clean Ru(0001) surface, surface Ru atom (bonded to H and 9 Ru, and to S of the adsorbate; 0.1 Å above the adsorbate-free surface's top heavy atom) beside the adsorbed product of the step EtSH → SEt* + H* (EtSH dissociates at a bond to H), surface coverage 0.99 nm⁻²; PBEsol ΔSCF on r2SCAN+rVV10 geometries (remark: its lab check passed, but had no case like this; the product may have lower forms); Ru 3d5/2 binding energy (referenced to the Fermi level, calibrated to one measured line): 279.78 eV; Ru 3d5/2 binding energy shift relative to the substrate peak: -0.21 eV
loss of the N(CH3)2 ligand from Mo(N(CH3)2)* to the Mo(111) surface, leaving Mo*; r2SCAN+rVV10//rev-vdW-DF2 (remark: this method puts whole depositions too far uphill); reaction energy relative to isolated adsorbed species, without coadsorbate interactions: 0.20 eV
N_O in amorphous In-Ga-Zn-O (In:Ga:Zn = 1:1:2), first coordination shell of the O site before defect formation: Zn 1.98 Å, In 2.11 Å, Zn 2.13 Å, In 2.21 Å; DD-PBE0 (remark: a learned potential made the glass; not checked against measurements, and a related check on crystals missed; a single hole may be bound too weakly; one site in one model); (+/0) defect level below the bottom of the conduction band: 1.14 eV; (0/-) defect level below the bottom of the conduction band: 1.44 eV; (+/0) defect level above the top of the valence band: 2.24 eV; (0/-) defect level above the top of the valence band: 1.95 eV
gas-phase dissociative electron attachment e⁻ + AlMe2(CH2Ph) → AlMe2⁻ + CH2Ph; B2GP-PLYP-D3(BJ)//ωB97X-D3(BJ) (remark: not checked against measurements; spin-contaminated); thermochemical threshold E_th(0 K): 2.35 eV
reaction Pt(acac)* → Pt* + acac* on Si-terminated PtSi(011) (axes b < a < c), acac: acetylacetonate; optB88-vdW//rev-vdW-DF2 (remark: this method puts whole depositions too far uphill); reaction energy relative to isolated adsorbed species, without coadsorbate interactions: 0.39 eV
two H trapped at one O vacancy in amorphous In–Zn–O with an In:Zn cation ratio of 1:2, mean value over the sites; r2SCAN (remark: a learned potential made the glass; not checked against measurements); energy of reaction per H for incorporation of H from H2 gas into the vacancy, q = 0 before and 0 after filling, E_F at CBM (negative = exothermic): 0.33 eV; energy of reaction per H for incorporation of H from H2 gas into the vacancy, q = +2 before and 0 after filling, E_F at CBM (negative = exothermic): 0.35 eV
the gas-phase dissociative electron attachment e⁻ + iPrOH → OiPr⁻ + H, parent molecule: isopropanol; r2SCAN-D4//ωB97X-D3(BJ) (remark: not checked against measurements); thermochemical threshold E_th(0 K): 2.55 eV
single Ca atom on freestanding pristine monolayer 1T-TiS2, at its adsorption site; r2SCAN+rVV10 (remark: the spin state depends on the k-mesh); m_Hirshfeld(Ca): 0.00 μ_B; spin moment of the whole cell (N↑ − N↓): 0.97 μ_B
Si(100)-(2×1):Cl with Cl–Si–Si–Cl dimers, surface Si atom (bonded to Cl and 2 Si, and to O of the adsorbate; 1.9 Å below the adsorbate-free surface's top heavy atom) beside reacted SO2 (inserted into a surface Si-Si bond), surface coverage 0.85 nm⁻²; r2SCAN on r2SCAN+rVV10 geometries (remark: other products may be lower); Q_Bader of Si (ground state): 1.42 e; final-state Bader charge of Si, including the core-hole charge: 0.60 e
neutral B atom interacting with a neutral Hg atom in vacuum, lowest electronic state found, classical scattering, repulsive part of the potential, vs. center-of-mass energy; scalar-relativistic CCSD(T) (remark: not checked against measurements); σ_m at 100 eV: 2.75 Å²; σ_m at 300 eV: 1.61 Å²; σ_m at 1000 eV: 0.775 Å²; σ_m at 3000 eV: 0.350 Å²
gas-phase dissociative electron attachment e⁻ + Sn(nBu)Cl2 → Sn(nBu)Cl⁻ + Cl; B2GP-PLYP-D3(BJ)//ωB97X-D3(BJ) (remark: not checked against measurements); thermochemical threshold E_th(0 K): 1.31 eV
reaction Ru(tmm)(CO)3(g) + SiH3CH3(g) → RuSi(s) + 5/3 CH3CCH(g) + 3 CO(g) + 8/3 H2(g), tmm: trimethylenemethane; r2SCAN+rVV10//rev-vdW-DF2 (remark: this method missed its lab check, putting depositions too far uphill); electronic energy of reaction: 4.76 eV; ΔG at 200 °C with each gas at 1 bar: 0.67 eV; ΔG at 300 °C with each gas at 1 bar: -0.07 eV; ΔG at 400 °C with each gas at 1 bar: -0.81 eV